Simulation summary

Compound  Symmetry  Case  Theory  Remark  Result  measured
zirconium tin selenide ZrSnSe₄  -  free-standing 2D crystal, under an in-plane biaxial strain of -1.2%  PET-OMat-S (machine-learned potential)  without LO-TO splitting  highest phonon wavenumber at q = 0 (without LO–TO splitting) 253 cm-1  -
L12 Al₃Lu  Pm-3m  -1% biaxial strain parallel to (001)  DFT-PBE  -  cell volume per atom 18 A^3/atom  -
LuTaO4  I41/amd  -  PET-OMAD-S (machine-learned potential)  without LO-TO splitting  highest phonon wavenumber at q = 0 (without LO–TO splitting) 890 cm-1  -
lithium gallium telluride LiGaTe₂  R3m  using the LiInTe₂ cell parameters  DFT-PBE  -  frequency of the lowest Γ-point optical mode (negative values denote imaginary frequencies) 41.22 cm-1  -
ruthenium mercury carbide Ru₃HgC  Pm-3m  uniaxial strain ∥ [110]: -2%  PET-OMat-S (machine-learned potential)  -  cell volume per atom 14 A^3/atom  -
Sn4S7Se  Cm  +3% biaxial strain in the (100) plane  PBE+D3(BJ)  -  first-shell Se bond distance (max.) 2.730 Å; relative change in the (100) interplanar spacing -3.208 %  -
CsCl-type LaAg  Pm-3m  -  DFT-PBE  -  density 7.299 g/cc; mean distance to the closest neighbouring atom 3.316 Å; unit cell dimension a 3.829 Å; mean bond length between the La site and its 8 nearest neighbours 3.316 Å  a = 3.79 Å (CsCl type)
fluorite-type SrCl₂  Fm-3m  -1% biaxial strain parallel to (001)  DFT-PBE  -  static dielectric constant 8  unstrained SrCl2 (Fm-3m): static permittivity = 9.19 (298 K)
Sr4Bi2PN  Amm2  -  DFT-PBE  -  E_form -0.7 eV atom⁻¹  -
In2GaAlO6  Cm  -  DFT-PBEsol  -  E_form -2.1 eV atom⁻¹  -
ordered SnS₁.₅Se₀.₅  P3m1  +1.5% biaxial strain parallel to (0001)  HSE06@PBE  -  calculated smallest direct gap 1.655 eV  -
ordered Si₀.₅Sn₀.₅  P6₃mc  -  DFT-PBEsol  doubtful: it includes the strain energy of another functional's geometry  E_form 0.2 eV atom⁻¹  -